Computed values

Q: What does r2SCAN give for Y3Pa4C10 (I4/mmm)?
A: The modulus of elasticity in shear is 73 GPa and the elastic modulus (E) is 190 GPa.

Q: What does r2SCAN+rVV10 with HSE06 band edges give for a cubic PbS(100)/monoclinic NdSe<sub>2</sub>(100) junction (remark: 4f levels left out)?
A: The valence-band edge of PbS above that of NdSe<sub>2</sub> is -0.148 eV and the conduction-band edge of PbS above that of NdSe<sub>2</sub> is -0.149 eV.

Task: estimate the r2SCAN+rVV10 result for cubic FeSi(100) with a cubic NaCl(100) overlayer.
Answer: work of separation W<sub>sep</sub> 0.464 J/m2, shortest distance across the interface 2.49 Å and interface dipole (ID) -1.59 eV

Task: estimate the r2SCAN+rVV10 with HSE06 band edges result for Pnma CaTiO3(001) on Pm-3m SrTiO3(110), fit 2.
Answer: valence-band edge of CaTiO<sub>3</sub> above that of SrTiO<sub>3</sub> -0.388 eV and conduction-band edge of CaTiO<sub>3</sub> above that of SrTiO<sub>3</sub> 0.203 eV